Relaxed structures from a DFT study of interstitial O near the interface of HfO2/SiO2 on Si0.75Ge0.25(001) strained to Si

They can include metastable forms and reference structures, such as a clean host or a free molecule. Learned potentials proposed many of the starting structures, and made any amorphous part.

A periodic cell (Ge44H8Hf66O261Si200, charge -2), relaxed in HSE06:
579
Lattice="10.8885 10.8885 0 -10.8885 10.8885 0 1.0626 -0.3853 38.1647" pbc="T T T"
O -2.584 8.144 0.127
O -8.058 13.659 0.081
O 2.83 13.659 0.081
O -2.585 19.03 0.128
Si -1.423 9.279 0.21
Si -6.856 14.755 0.236
Si 4.032 14.755 0.236
Si -1.424 20.165 0.212
Si 1.587 1.754 0.342
Si 1.988 7.075 0.305
Si -6.838 9.4 0.282
Si 4.054 9.4 0.289
Si 1.587 12.642 0.341
Si 1.985 17.962 0.303
Si -3.693 6.996 0.409
Si -3.694 17.883 0.412
Si -1.768 3.573 0.502
Si -3.407 12.699 0.507
Si 7.481 12.695 0.512
Si -1.769 14.465 0.499
Si 0.233 8.153 1.51
Si 0.232 19.038 1.511
Si 3.053 5.514 1.643
Ge -5.317 8.196 1.629
Ge 5.575 8.195 1.637
Si -2.393 10.948 1.64
Si 8.495 10.943 1.646
Ge -8.074 10.953 1.552
Ge 2.815 10.955 1.555
Si -5.229 13.674 1.624
Si 5.659 13.674 1.624
Si 3.048 16.402 1.642
Ge -2.597 5.4 1.739
Ge -2.598 16.287 1.743
Ge 0.052 2.769 1.769
Ge 0.05 13.659 1.765
Si -6.609 12.272 2.94
Si 4.278 12.274 2.944
Ge 1.539 4.227 3
Si -1.092 6.801 2.959
Si -9.39 9.539 2.975
Si 1.499 9.54 2.978
Ge -3.894 9.632 2.968
Ge 6.999 9.625 2.982
Ge 1.532 15.117 3
Si -1.092 17.688 2.962
Si -3.994 4.112 3.137
Si -6.574 6.819 3.105
Si 4.318 6.816 3.111
Si -3.994 14.997 3.14
Si -1.139 1.304 3.175
Si -1.141 12.195 3.171
Ge -2.506 8.176 4.335
Si -2.563 2.731 4.42
Si 0.183 5.523 4.434
Si -7.998 8.215 4.367
Si 2.893 8.215 4.368
Si -5.296 10.945 4.376
Si 5.592 10.945 4.38
Ge -7.971 13.635 4.354
Si -2.562 13.617 4.423
Ge 2.91 13.638 4.354
Si 0.177 16.409 4.441
Ge -2.501 19.054 4.35
Si -5.263 5.492 4.512
Si 5.63 5.487 4.519
Si -10.65 10.857 4.475
Si 0.236 10.862 4.471
Si 1.546 6.871 5.749
Si -3.933 12.272 5.747
Si 6.953 12.278 5.747
Si 1.543 17.762 5.749
Si 1.57 1.383 5.799
Si -1.173 4.113 5.767
Si 4.24 4.116 5.782
Si 7.02 6.844 5.825
Si -3.876 6.86 5.808
Si -1.172 9.534 5.763
Si 9.72 9.533 5.773
Si -6.628 9.567 5.762
Si 4.261 9.564 5.766
Si 1.561 12.276 5.8
Si -1.181 14.999 5.779
Si 4.233 15.013 5.777
Si -2.496 5.511 7.136
Ge -2.555 10.905 7.129
Ge 8.33 10.909 7.127
Ge -5.291 13.622 7.145
Ge 5.584 13.627 7.138
Si 0.187 2.747 7.15
Ge 2.885 5.495 7.153
Si -5.263 8.216 7.163
Ge 0.159 8.172 7.162
Si 5.634 8.212 7.161
Si -7.944 10.947 7.163
Si 2.936 10.951 7.157
Si 0.183 13.64 7.16
Si -2.504 16.373 7.174
Ge 2.879 16.387 7.154
Ge 0.158 19.05 7.173
Si -1.174 1.386 8.512
Si 1.514 4.123 8.535
Ge -3.903 4.168 8.488
Si -6.609 6.844 8.539
Si 4.298 6.829 8.533
Ge -9.347 9.593 8.537
Ge 1.539 9.593 8.534
Si -1.176 12.269 8.517
Ge -3.907 15.019 8.547
Si 1.513 15.021 8.544
Si -1.197 6.827 8.582
Si -3.909 9.554 8.555
Si 6.976 9.562 8.552
Si -6.616 12.273 8.581
Si 4.255 12.279 8.576
Si -1.195 17.705 8.6
Ge -2.56 2.749 9.895
Si 2.92 2.81 9.886
Si -5.264 5.498 9.904
Si 0.174 5.472 9.926
Si 5.615 5.488 9.94
Si -2.548 8.218 9.94
Ge 2.941 8.197 9.93
Si 8.325 8.208 9.931
Si -5.218 10.933 9.937
Si 0.124 10.916 9.909
Si 5.647 10.938 9.921
Si 10.998 10.896 9.908
Si 2.907 13.702 9.893
Ge -7.976 8.191 9.965
Ge -2.544 13.594 9.955
Si 0.173 16.351 9.955
Si 1.519 1.411 11.106
Si 1.503 12.322 11.139
Si -1.213 4.133 11.254
Si 4.28 4.129 11.338
Si 1.522 6.835 11.292
Si -3.929 6.855 11.263
Si 6.941 6.874 11.275
Si -6.543 9.571 11.279
Si 4.348 9.555 11.277
Si 6.978 12.292 11.322
Si -1.19 14.995 11.291
Si 4.311 15.03 11.299
Si -1.229 9.59 11.357
Si 9.631 9.58 11.354
Si -3.897 12.232 11.406
Si 1.49 17.729 11.354
Ge 0.129 2.664 12.521
Ge -7.973 11.004 12.488
Ge 2.922 11.006 12.473
Ge 0.115 13.53 12.609
Ge -2.583 16.378 12.639
Si 3.004 16.461 12.629
Ge -2.587 5.491 12.667
Si 2.931 5.561 12.658
Ge -5.215 8.215 12.745
Si 0.181 8.215 12.658
Si 8.203 10.887 12.73
Si -5.249 13.636 12.743
Si 5.623 13.63 12.719
Si 0.094 19.078 12.74
Ge 5.681 8.246 12.765
Si -2.51 10.955 12.847
Ge 1.53 4.094 13.838
Ge 1.697 14.925 13.779
Si -9.299 9.608 13.855
Si 1.567 9.664 13.86
Si -1.178 6.874 14.043
Si -6.64 12.238 14.049
Si 4.307 12.173 14.037
Si 9.696 12.189 13.986
Si 4.131 6.959 14.136
Si 6.95 14.992 14.121
Si -3.965 15.069 14.1
Si -1.186 17.626 14.139
Si -6.674 6.929 14.167
Si -1.294 12.417 14.235
Ge -3.862 9.566 14.324
Ge 7.208 9.384 14.364
Si 2.592 2.521 15.2
Si -0.017 5.219 15.183
Si 2.683 13.35 15.189
Si 0.245 16.065 15.153
Si 0.486 0.206 15.257
Si -2.201 2.96 15.267
Si -7.676 8.787 15.317
Si 3.223 8.844 15.284
Si 5.142 10.36 15.273
Si 0.446 11.155 15.272
Si -5.065 5.758 15.422
Si 5.706 5.795 15.394
Si -5.868 10.432 15.361
Si -2.671 7.848 15.603
Si -2.245 14.466 15.601
O 1.493 1.42 15.699
O -1.112 4.106 15.747
O 1.564 12.279 15.689
O -0.615 14.776 15.736
O 6.733 7.02 15.803
O -3.853 6.759 15.861
Si -2.571 17.586 16.035
H 0.971 16.777 16.24
H 0.735 5.816 16.308
O -2.61 15.991 16.401
O 3.032 3.309 16.554
O 8.191 13.074 16.626
O 3.112 14.121 16.563
O 0.282 10.307 16.697
H 5.279 10.819 16.692
O -2.759 13.386 16.734
O 0.265 21.175 16.68
O 2.463 8.708 16.777
H -5.642 10.858 16.774
O 2.425 19.554 16.792
O 5.176 5.254 16.851
O 5.148 16.261 16.863
O -2.034 8.061 17.117
O -2.066 18.488 17.307
Si 1.254 9.389 17.624
Si 1.236 20.286 17.637
Si 2.59 3.406 18.096
Si 7.901 13.572 18.127
Si 2.685 14.152 18.111
O 6.521 14.407 18.063
O 1.071 4 18.228
O -0.872 5.911 18.171
Si 5.313 4.666 18.325
Si -1.11 7.505 18.329
O 0.316 8.249 18.303
Si -2.992 13.68 18.285
O 1.172 14.704 18.332
Si 5.356 15.499 18.256
O -4.424 14.429 18.443
O -0.492 16.737 18.356
O 0.282 19.22 18.387
Si -1 18.251 18.486
O -1.637 3.45 18.632
O 2.79 12.675 18.738
O -8.208 12.819 18.728
O 3.8 4.25 18.791
Si -0.385 4.491 18.789
O -8.937 10.291 18.791
O -1.589 14.352 18.822
O 3.897 15.014 18.786
O 1.914 10.212 18.862
Si -0.228 15.263 18.937
O -3.3 12.325 19.1
O 7.526 12.354 19.104
O -4.925 5.542 19.445
O 5.864 5.691 19.477
Si -8.821 11.659 19.638
Si 2.091 11.589 19.68
O -1.848 7.754 19.792
O -1.775 18.504 19.917
O 0.572 1.284 20.04
O 6.72 10.046 20.147
O -4.182 10.051 20.137
O 0.61 12.166 20.075
O -0.176 4.714 20.37
Si -3.3 11.404 20.402
Si 7.568 11.419 20.402
O -0.02 15.479 20.522
O 9.155 11.126 20.644
O -1.715 11.093 20.654
Si -4.515 16.098 20.944
Si -4.508 5.163 20.959
O 2.939 11.41 21.045
O -7.953 11.465 20.987
Si -0.465 1.025 21.217
Si -0.455 11.893 21.229
O -3.055 15.475 21.232
O -3.07 4.513 21.269
Si -1.681 7.971 21.385
Hf -4.877 8.771 21.438
Hf 6.024 8.765 21.446
Si -1.659 18.826 21.486
O -5.595 15.046 21.588
O 5.27 15.04 21.605
O -4.515 6.635 21.664
O 6.366 6.644 21.719
O 3.261 5.754 21.84
O -0.532 8.925 21.82
O -3.787 12.076 21.787
O 7.08 12.088 21.785
O 3.234 16.635 21.846
O -0.558 19.848 21.88
Hf -1.17 4.452 21.975
Hf -1.182 15.305 22.015
O -0.837 2.399 22.072
O -6.723 8.211 22.051
O 4.18 8.219 22.095
O -0.861 13.252 22.099
O -1.566 6.554 22.23
O -3.036 8.527 22.202
O 7.853 8.503 22.243
O 2.858 3.143 22.308
Si 3.9 4.358 22.344
O 1.576 7.698 22.321
O 2.848 14.019 22.344
O 1.566 18.604 22.32
Si 3.878 15.244 22.359
O -1.515 17.432 22.359
O 0.23 0.289 22.488
O 0.222 11.151 22.507
Si 3.021 18.071 22.538
Si 3.032 7.177 22.551
O -5.445 10.228 22.727
O 5.462 10.218 22.74
Hf -7.759 11.927 22.887
Hf 3.125 11.907 22.938
O 0.393 4.795 23.313
Hf 0.717 9.221 23.305
Hf 0.73 20.134 23.323
O -8.256 9.966 23.439
O 0.374 15.655 23.351
Hf -3.31 6.61 23.478
O 2.618 9.938 23.471
Hf -3.324 17.48 23.522
Hf -4.301 11.717 23.666
Hf 6.59 11.72 23.669
O -6.004 12.787 23.716
O 4.893 12.793 23.727
O 1.61 1.824 23.892
O 1.595 12.698 23.912
O 3.849 4.57 24.007
O -4.417 4.988 23.997
O 3.842 15.471 24.017
O -4.429 15.852 24.012
Hf -0.434 1.544 24.102
O -2.031 4.848 24.113
Hf -0.442 12.413 24.121
O 3.35 7.18 24.225
O -5.004 7.583 24.216
O -2.479 12.845 24.187
O 8.419 12.854 24.167
O -2.045 15.717 24.157
O 3.351 18.088 24.211
Hf 1.852 3.828 24.337
O 5.882 7.568 24.263
Hf -6.428 9.182 24.285
Hf 4.467 9.165 24.287
Hf 1.845 14.705 24.357
O 0.578 7.812 24.834
O 0.582 18.714 24.837
Hf -0.463 6.019 24.889
O -2.163 7.42 24.942
O -0.247 10.59 24.903
O 10.658 10.614 24.896
Hf -0.469 16.918 24.885
O -4.656 10.136 25.047
O -2.172 18.312 24.97
O 6.226 10.142 25.059
Hf 5.035 5.881 25.173
O 3.717 11.211 25.246
Hf -3.393 14.465 25.202
Hf 7.506 14.478 25.178
Hf 5.043 16.789 25.154
O -7.165 11.195 25.261
O 0.12 3.052 25.421
O 0.12 13.922 25.443
O 1.374 5.469 25.625
O 1.371 16.364 25.625
O -4.327 12.542 25.684
O 6.58 12.552 25.683
Hf -6.363 13.049 25.856
Hf 4.541 13.059 25.862
O 2.714 3.002 26.061
O 2.721 13.882 26.073
O -5.312 14.867 26.127
O 5.592 14.881 26.104
Hf 2.159 7.302 26.179
O -7.177 8.757 26.19
O 3.711 8.758 26.191
Hf 2.16 18.19 26.178
O 6.698 6.241 26.512
O -4.194 6.26 26.499
O 3.748 6.005 26.687
O -2.279 9.748 26.684
O 8.62 9.755 26.688
O 3.756 16.895 26.675
O -1.102 5.985 26.767
O -1.095 16.873 26.775
Hf -2.586 7.563 26.939
Hf -4.056 10.634 26.908
Hf 6.838 10.634 26.911
O 1.467 0.761 27.03
Hf 8.302 7.561 26.957
O 1.287 9.105 27.042
Hf -0.358 10.405 26.956
Hf 10.536 10.42 26.953
O 1.458 11.639 27.028
O 1.285 19.998 27.044
O -2.898 3.742 27.075
Hf -7.861 10.452 27.083
Hf 3.028 10.456 27.072
O -2.906 14.619 27.096
O -0.951 1.446 27.211
O -0.961 12.318 27.219
Hf 0.943 2.7 27.32
Hf 0.94 13.576 27.332
O -6.2 11.791 27.525
O 4.699 11.78 27.515
O -4.393 8.821 27.724
O 6.507 8.818 27.728
Hf -4.377 4.905 28.059
Hf -4.377 15.789 28.08
O 1.941 6.885 28.237
O -0.908 7.923 28.178
O 1.948 17.777 28.236
O -0.913 18.806 28.195
O -3.63 12.011 28.346
O 7.265 12.018 28.344
O -0.498 3.903 28.363
O -0.501 14.78 28.37
O 2.242 3.771 28.488
Hf 8.877 13.377 28.544
O 2.238 14.662 28.491
Hf -2.013 13.364 28.552
O 4.908 14.564 28.641
Hf 3.383 5.453 28.669
O -2.86 6.161 28.707
O -5.986 14.574 28.673
Hf 3.383 16.341 28.659
O -2.858 17.04 28.723
Hf -0.928 5.847 28.905
Hf -0.926 16.726 28.91
O -5.67 6.388 29.012
O 5.217 6.394 29.019
O -8.113 9.698 29.049
O 2.779 9.701 29.041
O -0.265 10.31 29.039
O 10.624 10.315 29.032
Hf 0.837 8.495 29.142
Hf 0.831 19.382 29.143
Hf -5.297 12.755 29.368
Hf 5.595 12.757 29.362
O 0.918 1.855 29.527
O 0.922 12.738 29.527
Hf -5.124 8.326 29.552
Hf 5.764 8.331 29.554
O -3.591 14.328 29.582
O 7.299 14.34 29.571
O -5.484 10.478 29.822
O 5.406 10.481 29.821
O -7.162 12.384 30.067
O 3.729 12.387 30.059
O 0.173 6.925 30.275
O 0.182 17.803 30.277
Hf 2.352 2.957 30.369
O -1.619 12.739 30.441
O 9.266 12.745 30.432
Hf 2.354 13.846 30.369
O 2.879 5.095 30.547
O -3.51 8.208 30.532
O 7.377 8.21 30.534
O 2.895 15.98 30.543
Hf -7.278 10.356 30.694
Hf 3.609 10.359 30.69
Hf 10.889 11.358 30.747
Hf 0.004 11.356 30.751
O -1.346 4.633 30.912
O -1.348 15.518 30.917
O 0.891 20.23 31.05
O -6.473 8.472 31.063
O 4.412 8.476 31.063
O 0.906 9.342 31.051
O -5.037 13.365 31.413
O 5.85 13.374 31.405
Hf -2.962 14.11 31.569
Hf 7.926 14.114 31.561
O 1.941 0.827 31.765
O 1.059 3.666 31.832
O 1.948 11.719 31.764
O 1.06 14.558 31.828
Si -0.309 4.478 32.13
Si -3.175 8.392 32.099
Si 7.712 8.393 32.101
Si -0.309 15.366 32.132
O 3.506 3.373 32.224
O -3.818 4.91 32.239
O 3.505 14.259 32.227
O -3.821 15.796 32.243
Hf 0.272 7.849 32.307
Hf 0.269 18.735 32.307
O 2.395 7.199 32.424
O -1.718 7.827 32.353
O -1.009 10.966 32.445
O 9.875 10.974 32.441
O 2.395 18.087 32.422
O -1.72 18.713 32.353
O -3.42 9.934 32.487
O 7.467 9.934 32.49
Hf 2.512 5.171 32.627
Hf 2.513 16.061 32.623
Si -6.064 13.472 32.678
Si 4.828 13.474 32.676
O 0.35 5.794 32.775
O -3.075 12.574 32.796
O 7.808 12.577 32.789
O 0.35 16.681 32.779
O -4.382 7.575 32.91
O 6.505 7.574 32.911
O -7.678 9.825 32.866
O 3.213 9.827 32.867
O -6.644 11.992 33.04
O 4.252 11.992 33.037
O 4.729 5.939 33.103
Hf -6.835 7.937 33.126
Hf 4.053 7.939 33.127
Si -2.477 11.118 33.095
Si 8.408 11.122 33.092
O 4.731 16.827 33.103
O -1.126 3.572 33.234
Si -4.511 5.926 33.249
Si -8.152 11.346 33.156
Si 2.744 11.349 33.155
O -1.123 14.458 33.236
Si 6.376 5.925 33.251
O -5.466 14.188 34.012
O 5.426 14.189 34.011
O 0.29 8.707 34.092
O 0.287 19.596 34.092
O 1.91 0.77 34.466
O 1.915 11.662 34.464
O 2.439 5.193 34.584
O 2.441 16.08 34.58
O -3.703 5.83 34.659
O -2.631 10.938 34.715
O 8.257 10.945 34.713
O -3.706 16.719 34.661
Si -0.914 3.419 34.896
Si -0.913 14.306 34.899
O 3.416 7.598 34.978
O 3.415 18.486 34.977
O 0.613 2.87 35.227
O 0.614 13.759 35.23
O -1.266 4.896 35.43
O -1.631 7.45 35.396
O -2.103 13.371 35.42
O 8.785 13.375 35.42
O -1.269 15.782 35.431
O -1.633 18.337 35.398
O 3.476 2.518 35.481
Si -0.139 8.129 35.527
O 3.478 13.409 35.481
Si -5.788 13.665 35.541
Si 5.102 13.668 35.54
Si -0.141 19.016 35.527
Si 1.946 1.942 35.598
Si -2.407 6.049 35.625
Si 2.437 6.442 35.606
Si 1.949 12.832 35.597
Si -2.409 16.936 35.627
Si 2.436 17.328 35.604
Si -3.094 12.113 35.723
Si 7.796 12.116 35.724
O -4.704 12.439 35.657
O 6.186 12.442 35.66
O 0.93 6.972 35.871
O 0.929 17.857 35.867
O -0.083 9.198 36.773
O -5.457 14.656 36.788
O 5.432 14.659 36.789
O -0.083 20.083 36.775
O 1.859 12.134 37.049
O 1.856 1.247 37.05
O 2.832 5.874 37.074
O -3.029 5.986 37.116
O 2.829 16.759 37.072
O -3.031 16.874 37.119
H -5.135 9.588 37.233
H 5.761 9.588 37.242
O -2.79 11.661 37.228
O 8.102 11.662 37.228
H -0.224 3.616 37.34
H -0.224 14.511 37.338
O -6.891 7.92 37.97
O 4.003 7.92 37.974
